First-principles data

At the r2SCAN+rVV10 level, Cs3Ge2S4 in C2/c shows a dNN(Ge–S) of 2.22 Å and a dNN(Cs–S) of 3.50 Å.

According to DFT (r2SCAN), Ho2Al3Ge4 in Cmce has a dNN(Al–Ge) of 2.50 Å and a dNN(Ho–Ge) of 3.03 Å.

According to DFT (r2SCAN), Y4BSeS2 in I-4m2 has a dNN(Y–B) of 2.58 Å, a dNN(Y–S) of 2.75 Å and a dNN(Y–Se) of 2.79 Å.

According to r2SCAN+rVV10, Y3BiP2 in P-3m1 has a dNN(Y–P) of 2.82 Å and a dNN(Y–Bi) of 3.12 Å.

According to r2SCAN+rVV10, C20H16FeN6O10 in P-1 has a dNN(Fe–O) of 2.07 Å.

According to r2SCAN+rVV10, Y6Si2TeSe3 in C2/m has a dNN(Y–Si) of 2.80 Å, a dNN(Y–Se) of 2.84 Å and a dNN(Y–Te) of 3.03 Å.

According to DFT (r2SCAN), K4Ru2OF10 in I4/mmm has a dNN(Ru–O) of 1.76 Å, a dNN(Ru–F) of 1.89 Å and a dNN(K–F) of 2.82 Å.

At the DFT (r2SCAN) level, Sc2Mg2Ru in I4/mmm shows a dNN(Sc–Ru) of 2.75 Å and a closest Mg–Mg contact distance of 3.09 Å.

According to DFT (r2SCAN), Co3Pt7 in C2/m has a dNN(Co–Pt) of 2.62 Å and a closest Pt–Pt contact distance of 2.70 Å.

At the DFT (r2SCAN) level, BiGa2O2(AsO4) in C2/c shows a dNN(As–O) of 1.80 Å, a dNN(Ga–O) of 1.81 Å and a dNN(Bi–O) of 2.24 Å.

At the DFT (r2SCAN) level, YSc9Zr2 in P4/mmm shows a dNN(Sc–Zr) of 3.19 Å, a closest Sc–Sc contact distance of 3.20 Å and a dNN(Y–Sc) of 3.34 Å.

According to DFT (r2SCAN), Mg2HfPd8 in C2/m has a dNN(Mg–Pd) of 2.67 Å, a closest Pd–Pd contact distance of 2.74 Å and a dNN(Hf–Pd) of 2.75 Å.

According to DFT (r2SCAN), La2CoInGa in P4/mmm has a dNN(Co–Ga) of 2.34 Å, a dNN(La–Co) of 2.62 Å and a dNN(La–In) of 3.51 Å.

According to DFT (r2SCAN), Zr2TiAg in P4/mmm has a dNN(Zr–Ti) of 3.00 Å and a dNN(Zr–Ag) of 3.05 Å.

At the r2SCAN+rVV10 level, K3Cu2Cl6 in Immm shows a dNN(Cu–Cl) of 2.37 Å and a dNN(K–Cl) of 3.09 Å.

According to r2SCAN+rVV10, RbScGa2Cl6 in R3 has a dNN(Sc–Cl) of 2.46 Å, a dNN(Ga–Cl) of 2.89 Å and a dNN(Rb–Cl) of 3.14 Å.

At the DFT (r2SCAN) level, PdV3O9 in C2/c shows a dNN(V–O) of 1.63 Å and a dNN(Pd–O) of 1.99 Å.

At the DFT (r2SCAN) level, Y4ScAl5 in P4/mmm shows a dNN(Sc–Al) of 2.93 Å and a dNN(Y–Al) of 3.11 Å.

According to r2SCAN+U, Li3CoMn2O6 in C2 has a dNN(Mn–O) of 1.89 Å, a dNN(Li–O) of 2.01 Å and a dNN(Co–O) of 2.06 Å.

According to DFT (r2SCAN), ScPt2In in Fm-3m has a dNN(Pt–In) of 2.84 Å and a dNN(Sc–Pt) of 2.84 Å.

At the DFT (r2SCAN) level, MgScNpO6 in P-31c shows a dNN(Np–O) of 2.01 Å, a dNN(Mg–O) of 2.08 Å and a dNN(Sc–O) of 2.15 Å.

At the DFT (r2SCAN) level, Tc2O3F3 in R-3 shows a dNN(Tc–O) of 1.79 Å and a dNN(Tc–F) of 2.03 Å.

According to DFT (r2SCAN), Lu15ZrO24 in C2 has a dNN(Zr–O) of 2.09 Å and a dNN(Lu–O) of 2.18 Å.

At the DFT (r2SCAN) level, Li2CuF5 in C2/c shows a dNN(Cu–F) of 1.86 Å and a dNN(Li–F) of 1.87 Å.

At the DFT (r2SCAN) level, HfTaV4 in F-43m shows a closest V–V contact distance of 2.55 Å, a dNN(Ta–V) of 2.98 Å and a dNN(Hf–V) of 2.99 Å.

According to DFT (r2SCAN), LaRu2Al5 in Immm has a dNN(Ru–Al) of 2.41 Å and a dNN(La–Ru) of 3.25 Å.

According to r2SCAN+U, BiMn2O6 in P-31m has a dNN(Mn–O) of 1.86 Å and a dNN(Bi–O) of 2.14 Å.

According to r2SCAN+U+rVV10, NaCu2ZrCl8 in P-1 has a dNN(Cu–Cl) of 2.23 Å, a dNN(Zr–Cl) of 2.43 Å and a dNN(Na–Cl) of 2.72 Å.

According to DFT (r2SCAN), K5Tl(CO3)Se3 in P-1 has a dNN(C–O) of 1.29 Å, a dNN(Tl–Se) of 2.61 Å and a dNN(K–O) of 2.70 Å.

According to DFT (r2SCAN), TaNiAs2 in P-3m1 has a dNN(Ni–As) of 2.41 Å and a dNN(Ta–As) of 2.62 Å.

According to r2SCAN+rVV10, DyZrSb in I4/mmm has a closest Zr–Zr contact distance of 3.00 Å, a dNN(Zr–Sb) of 3.06 Å and a dNN(Dy–Sb) of 3.09 Å.

At the DFT (r2SCAN) level, ZrTiFe4 in F-43m shows a closest Fe–Fe contact distance of 2.46 Å, a dNN(Ti–Fe) of 2.89 Å and a dNN(Zr–Fe) of 2.89 Å.